DFT results

compound & symmetry & system & method & E$_{vac}$ − E$_{VBM}$ [eV] \\
\hline
strontium nitride fluoride (Sr$_2$NF) & Fd$\bar{3}$m, no. 227 & (001) slab, t$_{film}$ = 13.2 Å & HSE06 & 2.9 \\